Calculated properties

At the HSE level, Al2PtRh2IrMn2 (P-4m2) (P-4m2 site ordering, fraction of unlike pairs = 33%) shows a DOS within ~0.4 eV of EF of 0.135 states/eV per atom, a near-EF spin polarization of 17.40 % and a largest single-site spin moment (m_max) of 4.182 μB.

At the r²SCAN level, Y2Sc3Ga2N7 (I4mm) shows a conduction-band effective mass of 0.18 m₀.

According to B1WC, Mg2OS (Pmmn) has a calculated band gap of 4.3 eV.

According to GGA-PBEsol, CrPt3 (Pmmn) (remark: not the ground state) has a density ρ of 18.48 g/cm3, an avg. NN distance rNN of 2.704 Å, an a-axis length of 4.442 Å, a b-axis lattice constant of 5.446 Å, a c-axis length of 4.735 Å and a mean distance d_avg of the 12 nearest atoms from the Pt site of 2.727 Å.

According to LDA (VWN), AlGa3Se3S (P3m1) (1.5 GPa) has a calculated minimum direct energy gap of 1.050 eV.

According to GGA-PBEsol, Zr4Co2NiZn (R-3m) has a C33 of 168.8 GPa, a C44 of 23.17 GPa, a Poisson's ratio (Hill) of 0.425, an aggregate compressional wave velocity VP of 4.777 km s⁻¹, a shear sound speed (polycrystalline) of 1.729 km s⁻¹ and a Debye temperature derived from elastic moduli of 231.4 K.

At the BEEF-vdW level, Hf2S2SeTe (Cm) (Cm site ordering, fraction of unlike pairs = 50%) (remark: doubtful: it includes the strain energy of another functional's geometry) shows an energy difference ΔE with respect to the Pm arrangement having 60% dissimilar-atom pairs of -10.95 meV/atom.

At the rVV10 level, FePt5Zn4 (P4/mmm) (remark: without LO-TO splitting) shows a top zone-centre optical mode of 239 cm^-1.

At the GAM level, SnIn2Pd6Sb (P-6m2) shows a DOS within ~0.2 eV of EF of 0.549 states/eV per atom.

At the r2SCAN+D3(BJ) level, H5NCl2 (Imm2) shows a formation energy of -0.7 eV/atom.

According to LDA, Pt2MoSe5Te (Cm) (uniaxial [010] strain of +0.75%) (remark: doubtful: the gap is so narrow that the bands may be crossed or inverted) has a calculated band gap of 0.0 eV.

At the HSE level, a 2D sheet of W2S3Te (remark: doubtful) shows a conduction band minimum below the vacuum level of 4.1 eV.

According to r²SCAN, SrNiIn (Pnma) (on the lattice of SrPtIn) has an avg. NN distance rNN of 2.868 Å and a mean distance d_avg of the 9 nearest atoms from the Ni site of 3.061 Å.

According to rVV10, MoWNbS6 (P3m1) (uniaxial [11-20] strain of +3%) has a volume of 19 Å³ per atom.

According to GGA-PBEsol, Na2SnTe3 (Cmc21) has a volume of 38 Å³ per atom.

At the r2SCAN+rVV10 level, Ba2MnB2O6 (R-3m) (remark: not the ground state) shows a net magnetization of 0.5 μB per atom.